Computed values

Ta₂SnSe₄ (Imm2) | SevenNet-l3i5 (machine-learned potential) | volume: 24.5 Å³/atom
SrMgBiI (R3̄m) | SevenNet-0+D3(BJ) (machine-learned potential) | volume: 36.2 Å³/atom